Calculated properties

crystal	symmetry	system	theory	work function φ [eV]
NiAlS2(110)	I-42d	3.7 Å thick layer	LDA	5.26
Mg2Rh2Al(100)	P4/mbm	9.4 Å thick layer	rMS-RPBEl	3.53
yttrium hypocarbide	-	thin film exposing the (001) face, t ≈ 8 Å, outermost Y atoms replaced with Lu	HSE06	2.84
ZrIr4Sn6(001)	I-42m	4.8 Å thick layer	PBEsol	4.62
SrNi5P2	Immm	(100) surface, 9.1 Å film	optPBE-vdW	3.91
YPt3As	I4mm	(100) surface, 6.0 Å film	MS-B86bl	4.22
Zr5Ag(101)	P4/mmm	12.2 Å thick layer	r²SCAN	3.38
FeNi5(110)	P4/mmm	5.2 Å thick layer	SOGGA	4.86
TaCoCuAl(110)	P4mm	6.0 Å thick layer	r²SCAN	4.49
Y6AuSe5(010)	C2/m	6.1 Å thick layer	PBEsol	3.03
Mg2Ir3Sb(10-10)	P-3m1	11.5 Å thick layer	r²SCAN	4.14
Co2Ag3Cu(11-20)	P3m1	4.0 Å thick layer	HSE06	4.13
Ba2MoO4(001)	I4/mmm	20.2 Å thick layer	PBEsol	1.03
lithium selenoindate(10-10)	R-3m	9.0 Å thick layer	r²SCAN	5.52
Y5N(11-20)	R-3m	3.5 Å thick layer	HSEsol	2.87
MgNiIn(010)	Pnma	6.4 Å thick layer	HSE06	3.84